Simulation summary

mBEEF run on triclinic BaO12Sc2Te4 in P-1, -3.6% strain applied along the [100] axis finished: strong-absorption onset (α = 10 μm⁻¹) = 4.340 eV, reflectance at 589 nm = 11.46 %, n(589 nm) = 2.024, k at 589 nm = 0.000, n(193 nm) = 2.227, k at 193 nm = 1.232
DFT-HSE06 run on monoclinic Cu2InLuTe4 in P2/m finished: strong-absorption onset (α = 10 μm⁻¹) = 1.802 eV, reflectance at 589 nm = 35.83 %, n(589 nm) = 3.861, k at 589 nm = 0.663, n(193 nm) = 1.701, k at 193 nm = 2.235
evGW0@r2SCAN run on orthorhombic CdO3Ti in Pnma, +0.8% strain applied along the [001] axis finished: strong-absorption onset (α = 10 μm⁻¹) = 4.208 eV, reflectance at 589 nm = 17.07 %, n(589 nm) = 2.408, k at 589 nm = 0.000, n(193 nm) = 1.655, k at 193 nm = 1.343
DFT-HSE06 run on orthorhombic Hf2O6PbSr in Pmma, Pmma-ordered, unlike-pair fraction 67% (remark: doubtful) finished: strong-absorption onset (α = 10 μm⁻¹) = 5.094 eV
sX-LDA run on monoclinic AsIn3S3 in Cm finished: strong-absorption onset (α = 10 μm⁻¹) = 2.603 eV, reflectance at 589 nm = 23.60 %, n(589 nm) = 2.863, k at 589 nm = 0.257, n(193 nm) = 1.854, k at 193 nm = 1.965
DFT-r2SCAN run on orthorhombic CdCsF5Rb2 in Immm finished: strong-absorption onset (α = 10 μm⁻¹) = 6.659 eV, reflectance at 589 nm = 4.050 %, n(589 nm) = 1.504, k at 589 nm = 0.000, n(193 nm) = 1.732, k at 193 nm = 0.109
DFT-r2SCAN run on monoclinic CaO8P2Pb in C2/c finished: strong-absorption onset (α = 10 μm⁻¹) = 2.978 eV, reflectance at 589 nm = 11.44 %, n(589 nm) = 2.022, k at 589 nm = 0.012, n(193 nm) = 1.560, k at 193 nm = 0.165
Hartree-Fock run on tetragonal AlCuGa4Te8 in P-42m finished: strong-absorption onset (α = 10 μm⁻¹) = 6.410 eV, reflectance at 589 nm = 14.62 %, n(589 nm) = 2.238, k at 589 nm = 0.000, n(193 nm) = 3.092, k at 193 nm = 0.155
mBJ run on monoclinic Mg2O7Ta2 in C2/m, -0.5% strain applied along the [100] axis finished: strong-absorption onset (α = 10 μm⁻¹) = 5.827 eV, reflectance at 589 nm = 7.850 %, n(589 nm) = 1.778, k at 589 nm = 0.000, n(193 nm) = 2.196, k at 193 nm = 0.525
r2SCAN+D3(BJ) run on orthorhombic HfO3 in Cmcm, biaxial ε∥ = +1%, (010) plane finished: strong-absorption onset (α = 10 μm⁻¹) = 6.344 eV, reflectance at 589 nm = 11.34 %, n(589 nm) = 2.015, k at 589 nm = 0.000, n(193 nm) = 2.692
rev-vdW-DF2 run on monoclinic Br6Ge2Pb in C2/m finished: strong-absorption onset (α = 10 μm⁻¹) = 3.114 eV, reflectance at 589 nm = 22.83 %, n(589 nm) = 2.830, k at 589 nm = 0.001, n(193 nm) = 0.568, k at 193 nm = 1.921
HSE12 run on monoclinic Pb5Se4Te4Zn3 in Cm, in the Zn3Hg5Se4Te4 lattice finished: strong-absorption onset (α = 10 μm⁻¹) = 1.587 eV, reflectance at 589 nm = 37.59 %, n(589 nm) = 3.859, k at 589 nm = 1.061, n(193 nm) = 1.410, k at 193 nm = 2.090